DFT results

- Nd4MgIr (F-43m): r2SCAN phonon energy at which the cumulative resistivity at 77 K reaches 50% of its total 7.4 meV
- K₂Sn(NH₂)₆ (R3̄, No. 148): r2SCAN average phonon frequency of the K atoms 121 1/cm, average phonon frequency of the Sn atoms 162 1/cm, average phonon frequency of the N atoms 467 1/cm, average phonon frequency of the H atoms 1614 1/cm